Calculated properties

Si$_{0.5}$Ge$_{0.5}$(100)-2×1 with 1 ML of Cl (one on every dimer atom), surface Si atom (bonded to 2 Si and Ge, and to F of the adsorbate; 3.5 Å below the adsorbate-free surface's top heavy atom) beside reacted F2 (split into 2 × F (on Si)), θ = 0.82 nm⁻² by r²SCAN+rVV10 (remark: one random arrangement of the alloy; other products may be lower) => minimum Si–Si bond length 2.34 Å, upper end of the Si–Si bond-length range 2.35 Å, Si–Ge bond length 2.39 Å, r(Si_surf–F_ads) 1.63 Å